Calculated properties

Crystal & Space group & System & Functional & Result \\
\hline
BiLi$_{2}$SbTe$_{4}$ & P2/m & Si substituting for Sb, 1 of 4 replaced & DFT-r2SCAN & lattice parameter a 7.509 Å; unit cell dimension b 4.335 Å; lattice constant c 7.499 Å; average bond length at the dopant site (6 nearest neighbors) 2.896 Å; ΔV$_{atom}$/V$_{atom}$ -1.858 % \\
CuK$_{2}$P & Cmcm & Ni substituting for Cu, 1 of 8 replaced & DFT-HSE06 & lattice parameter a 9.881 Å; unit cell dimension b 7.417 Å; lattice constant c 5.811 Å; average bond length at the dopant site (2 nearest neighbors) 2.244 Å; ΔV$_{atom}$/V$_{atom}$ 0.004 % \\